Formula, Space group, measured, Method, Result
Cu2 La1 O2 Pr1 S2, "P4mm, #99", -, r2SCAN shifted to the HSE06 gap, long-wavelength refractive index 2.48; optical dielectric constant 6.16; index of refraction at 589 nm 2.62; birefringence in the long-wavelength limit 0.114; birefringence Δn at 589 nm 0.154; Vd 13
C10H11CoNO8, "P2_1, #4", -, r2SCAN+rVV10 shifted to the HSE06 gap, long-wavelength refractive index 1.73; optical dielectric constant 3.00; index of refraction at 589 nm 1.77; birefringence in the long-wavelength limit 0.150; birefringence Δn at 589 nm 0.170; Vd 28
Cl6 Na2 Te1, "R-3, #148", -, r2SCAN shifted to the HSE06 gap+SOC, long-wavelength refractive index 2.01; optical dielectric constant 4.02; index of refraction at 589 nm 2.12; birefringence in the long-wavelength limit 0.023; birefringence Δn at 589 nm 0.018; Vd 11
Sb2 Se2 Te1, "R-3m, #166", -, r2SCAN+rVV10 shifted to the HSE06 gap, long-wavelength refractive index 5.34; optical dielectric constant 28.5; index of refraction at 589 nm 5.91; birefringence in the long-wavelength limit 0.353; birefringence Δn at 589 nm 1.595; direct absorption onset at α = 1 μm⁻¹ 0.82 eV
Ag1 Cl8 Fe2 Sr1, "C2/m, #12", -, r2SCAN+U+rVV10 shifted to the HSE06 gap, long-wavelength refractive index 1.87; optical dielectric constant 3.49; index of refraction at 589 nm 1.87; birefringence in the long-wavelength limit 0.052; birefringence Δn at 589 nm 0.672; direct absorption onset at α = 1 μm⁻¹ 1.80 eV
C12H18Cl3NO2Si2Ti, P-1, -, r2SCAN+rVV10 shifted to the HSE06 gap, long-wavelength refractive index 1.75; optical dielectric constant 3.06; index of refraction at 589 nm 1.80; birefringence in the long-wavelength limit 0.067; birefringence Δn at 589 nm 0.077; Vd 19
strontium pyroniobate (Sr2Nb2O7), "C2/m, #12", "Sr2Nb2O7 (Cmc21): refractive index 2.17 (at 589 nm, greatest principal value)", r2SCAN shifted to the HSE06 gap, long-wavelength refractive index 1.82; optical dielectric constant 3.30; index of refraction at 589 nm 1.85; birefringence in the long-wavelength limit 0.052; birefringence Δn at 589 nm 0.053; Vd 35
Ba3CaTe4, Cmmm, -, r2SCAN+rVV10 shifted to the HSE06 gap, long-wavelength refractive index 2.37; optical dielectric constant 5.59; index of refraction at 589 nm 2.58; birefringence in the long-wavelength limit 0.005; birefringence Δn at 589 nm 0.009; direct absorption onset at α = 1 μm⁻¹ 2.64 eV
Br6 Ge2 Zn1, "C2/c, #15", -, r2SCAN+rVV10 shifted to the HSE06 gap, long-wavelength refractive index 2.20; optical dielectric constant 4.83; index of refraction at 589 nm 2.33; birefringence in the long-wavelength limit 0.101; birefringence Δn at 589 nm 0.165; Vd 11
Cl8 In6 Mn1, "R-3, #148", -, r2SCAN+U+rVV10 shifted to the HSE06 gap, long-wavelength refractive index 2.24; optical dielectric constant 5.04; index of refraction at 589 nm 2.42; birefringence in the long-wavelength limit 0.076; birefringence Δn at 589 nm 0.145; Vd 8.2
C13H22O, P21, -, r2SCAN+rVV10 shifted to the HSE06 gap, long-wavelength refractive index 1.60; optical dielectric constant 2.55; index of refraction at 589 nm 1.61; birefringence in the long-wavelength limit 0.048; birefringence Δn at 589 nm 0.051; Vd 67
Fe2 O6 Ra3, "I4/mmm, #139", -, r2SCAN+U shifted to the HSE06 gap, long-wavelength refractive index 2.09; optical dielectric constant 4.38; index of refraction at 589 nm 2.17; birefringence in the long-wavelength limit 0.044; birefringence Δn at 589 nm 0.063; Vd 17
Ba1 Ca4 Co2 N4, "P4/ncc, #130", -, r2SCAN shifted to the HSE06 gap, long-wavelength refractive index 2.55; optical dielectric constant 6.53; index of refraction at 589 nm 2.92; birefringence in the long-wavelength limit 0.006; birefringence Δn at 589 nm 0.034; direct absorption onset at α = 1 μm⁻¹ 1.77 eV
Au1 Ba1 F4, "I4/mcm, #140", -, r2SCAN shifted to the HSE06 gap, long-wavelength refractive index 1.62; optical dielectric constant 2.62; index of refraction at 589 nm 1.65; birefringence in the long-wavelength limit 0.045; birefringence Δn at 589 nm 0.061; Vd 22
K1 O6 U1 W1, "Imma, #74", -, r2SCAN+U shifted to the HSE06 gap, long-wavelength refractive index 2.02; optical dielectric constant 4.09; index of refraction at 589 nm 2.10; birefringence in the long-wavelength limit 0.024; birefringence Δn at 589 nm 0.022; direct absorption onset at α = 1 μm⁻¹ 4.09 eV
Li1 Na2 Se6 Y3, "C2/m, #12", -, r2SCAN+rVV10 shifted to the HSE06 gap, long-wavelength refractive index 2.38; optical dielectric constant 5.67; index of refraction at 589 nm 2.53; birefringence in the long-wavelength limit 0.113; birefringence Δn at 589 nm 0.153; Vd 11